Q: What does r²SCAN give for hexagonal Ga2N6Na3Tl3 (P-6) (cell parameters taken from Na3In3Ga2N6)?
A: The electronic density of states near the Fermi level (within about 0.4 eV) is 0.443 states/eV per atom.

Q: What does r²SCAN+rVV10 give for triclinic C20H16Br2 (P-1) ((001) biaxial strain, ε∥ = +1.6%, ε⊥ = 0) (remark: doubtful)?
A: The electron band mass is 1.60 m_e.